Calculated properties

crystal, symmetry, system, functional, work function Φ [eV]
PdSn, Pnma, (210) surface, DFT-r2SCAN, 4.49
Er2Pt9Ga3, C2/c, (100) surface, DFT-r2SCAN, 4.72
(0 0 1)-oriented ScTi2O surface, "P4/nmm, no. 129", -, DFT-r2SCAN, 1.55
(0 0 1)-oriented MoNi4Cu2Bi surface, "I-4m2, no. 119", no spin, DFT-r2SCAN, 4.17
(0 0 1)-oriented Th2MoTc2CoSi4 surface, "Ibam, no. 72", -, DFT-r2SCAN, 2.93
(1 1 0)-oriented La2Os surface, "Pnma, no. 62", -, DFT-r2SCAN, 2.69
YFe4P2, P42/mnm, (211) surface, DFT-r2SCAN, 4.06
(1 0 0)-oriented NaCu2Si2 surface, "I4/mmm, no. 139", -, DFT-r2SCAN, 4.15
(3 2 1)-oriented Mo5SiAs2 surface, "I4/mcm, no. 140", -, DFT-r2SCAN, 4.56
(1 1 2)-oriented Ta4Re3Pd surface, "P4/mmm, no. 123", -, DFT-r2SCAN, 4.69
(0 2 1)-oriented YB2C surface, "Pbam, no. 55", -, DFT-r2SCAN, 2.99
(3 0 1)-oriented Ni3B surface, "Pnma, no. 62", no spin, DFT-r2SCAN, 5.00
(1 0 1)-oriented TiZnGa2 surface, "P4/mmm, no. 123", -, r²SCAN+rVV10, 4.16
(0 0 1)-oriented TiNi2Pt surface, "Cmcm, no. 63", no spin, DFT-r2SCAN, 5.00
(0001)-oriented HfTi2C2Bi surface, "P63/mmc, no. 194", -, DFT-r2SCAN, 4.84
(0 0 1)-oriented Mg5RhPd5Pb surface, "I-4m2, no. 119", -, DFT-r2SCAN, 3.84
(0 0 1)-oriented BaMg2Si2 surface, "I4/mmm, no. 139", -, DFT-r2SCAN, 2.45
(0 0 1)-oriented La6Rh5 surface, "Pnnm, no. 58", -, DFT-r2SCAN, 2.43
(2 0 -1)-oriented W3Al2Si4 surface, "C2, no. 5", -, DFT-r2SCAN, 4.51
(0 0 1)-oriented Ti2Ta3Ni13Te2 surface, "P-4m2, no. 115", no spin, DFT-r2SCAN, 4.57
Nb4PtZn2, Cmmm, (131) surface, DFT-r2SCAN, 4.21
(1 2 3)-oriented Sc3Ni2Ga9 surface, "Immm, no. 71", no spin, DFT-r2SCAN, 4.32
(0 0 1)-oriented Ta4WGeB2 surface, "I4/mcm, no. 140", -, DFT-r2SCAN, 4.50
(2 1 0)-oriented PdSnTe surface, "P213, no. 198", -, DFT-r2SCAN, 4.76